Computed values

formula; space group; system; functional; remark; result
subsurface interstitial C under the Al-terminated γ-TiAl(110) surface; -; indices of the four-atom cell, 1.5 C atoms/nm², most stable site 2.15 to 5 Å deep; rev-vdW-DF2; -; "vibrational frequency of C in the fixed host (lowest of three modes) 574 cm⁻¹; vibrational frequency of C in the fixed host (middle of three modes) 613 cm⁻¹; vibrational frequency of C in the fixed host (highest of three modes) 646 cm⁻¹"
zinc-blende ZnSe; F-43m; Ga on Zn's site, charge +1, no free-carrier scattering, 1e20 defects/cm³; HSE06 (partly with r2SCAN force constants) + T-matrix and Boltzmann transport; "the same calculation in r2SCAN missed its lab check on dopants that give free carriers; the defect's scattering is probably a little low"; "mean phonon-defect scattering rate (0.5 THz) 0.0073 ns⁻¹; mean phonon-defect scattering rate (1 THz) 0.12 ns⁻¹; mean phonon-defect scattering rate (1.5 THz) 1.3 ns⁻¹; mean phonon-defect scattering rate (2 THz) 13 ns⁻¹; mean phonon-defect scattering rate (3 THz) 24 ns⁻¹"
oxidation of the Si-Si linkage in Si(SiH3)F2-SiH3 (a molecular model of silicon) in aqueous media with H2O2 as the oxidant; -; 2 further explicit waters, etchant at 1 mol/L, multistep oxidation; PBE0-D3(BJ)/SMD//B3LYP-D4; this method missed its lab check; "Gibbs energy of the reactant complex relative to the separated reactants (25 °C) 22.3 kJ/mol; Gibbs energy of the intermediate relative to the separated reactants (adduct, 25 °C) 42.6 kJ/mol; Gibbs energy of the second transition state relative to the separated reactants (Si-O forms, Si-Si breaks, O-O breaks and 2 H transfers, 25 °C) 61.3 kJ/mol; Gibbs energy of the product complex relative to the separated reactants (25 °C) -500.3 kJ/mol"
the aqueous cleavage of the Si-O bond of SiF3-OAl(OH)3⁻ (a cluster model of a silicate of Al) by H3PO4; -; 3 further explicit waters, etchant at 1 mol/L, associative path; ωB97M-V/SMD//B3LYP-D4; "this method missed its lab check; includes the metal's uptake of water; the metal may hold too few waters; forms with a further bridge, which can be much lower, were left out"; "electronic energy of the reactant complex relative to the separated reactants -82.5 kJ/mol; electronic energy of the first transition state relative to the separated reactants (Si-O forms) -75.9 kJ/mol; electronic energy of the first intermediate relative to the separated reactants (adduct) -102.9 kJ/mol; electronic energy of the second transition state relative to the separated reactants (H transfer) -57.2 kJ/mol; electronic energy of the second intermediate relative to the separated reactants (adduct) -81.0 kJ/mol; electronic energy of the third transition state relative to the separated reactants (Si-O forms) -60.7 kJ/mol"